DFT results

compound	functional	remark	shortest distance to an P atom at the most stable adsorption site [angstrom]	vertical distance above the outermost atom of the clean surface, at the minimum-energy site [angstrom]	Bader charge in the most favourable adsorption site [e]	adatom local spin magnetic moment, magnitude, by Hirshfeld analysis at the energetically most favourable site [μB]
single Ru atom adsorbed on clean InP(110)	r2SCAN+rVV10	the adatom is metastable, as it's lower once it enters or rearranges the surface; it lies within the top layers, so is no ordinary adatom	2.29	-0.72	-0.09	1.35